Computed values

We ran r2SCAN+rVV10 on a dilute solid solution of gold in CdI2-type palladium ditelluride (remark: it replaces Pd) and found that its dissolution energy at saturation is 0.14 eV and its solute-induced volume change is 0.0 Å³ per solute atom.
When the (100) face of elpasolite FeKRb$_{2}$F$_{6}$ (terminated by half a plane of Rb over F) is calculated with r2SCAN+U, the outward displacement of the outermost Rb atoms relative to the slab centre is -0.46 angstrom.
We ran HSE on the (011) face of orthorhombic NaGe$_{3}$P$_{3}$ (space group Pmc2$_{1}$, No. 26) (terminated by Na over P, from the bulk band edges) and found that its valence band maximum below the vacuum level is 4.86 eV.
We ran r2SCAN with HSE06 band edges on S on the F site (SF) in orthorhombic AlBa$_{3}$F$_{9}$ (space group Pnma, No. 62) (4c site (0.36, 0.25, 0.65), most favorable growth conditions for this defect) (remark: further charges may be stable) and found that its formation energy with the Fermi level at midgap is 1.56 eV.
When the (10-11) face of rhombohedral BiSrBa$_{3}$O$_{6}$ (space group R-3, No. 148) (terminated by half a plane of Bi over O and BaO, from the bulk band edges) is calculated with HSE, the valence band maximum below the vacuum level is 3.30 eV.
When Al on the Sn site (AlSn) in tetragonal Cu$_{2}$ZnSnS$_{4}$ (copper zinc tin sulphide) (space group I-42m, No. 121) is calculated with r2SCAN with HSE06 band edges, the (−/0) defect level above the top of the valence band is 0.07 eV and the (−/0) defect level below the bottom of the conduction band is 1.08 eV.
When the (110) surface of SiTe2 (space group Ibam) (ending in Te over Te and 2 Si, from the bulk band edges) is calculated with r2SCAN+rVV10, the valence band maximum below the vacuum level is 5.15 eV.
We ran r²SCAN on the (001) surface of La4Cu3MoO12 (space group P21/m) (ending in O over La2MoO5) and found that its μ$_{loc}$ (topmost Cu atoms) is 0.56 μ_B.